DFT results

Task: estimate the RPBE result for a near-interface O vacancy in interface model 2 of GeO2 on Ge(001) (1.5 Å into the Ge from interface 1, total charge 0, reaction: Ge-Ge + H2O → Ge-OH + H-Ge) (remark: one path at one site in one model; not checked against measurements).
Answer: EIS relative to neutral site + H2O(g) 0.16 eV and ETS relative to neutral site + H2O(g) 2.35 eV